Simulation summary

Compound	Symmetry	Theory	Calculated density [g/cm3]	Average nearest-neighbour interatomic distance [Å]	a-axis lattice constant [Å]	Lattice parameter b [Å]	Unit-cell parameter c [Å]	⟨d⟩ from the Sc site to its 7 NNs [Å]
Pt2ScLa	Amm2	r2SCAN meta-GGA	10.83	2.870	4.486	3.733	10.51	2.955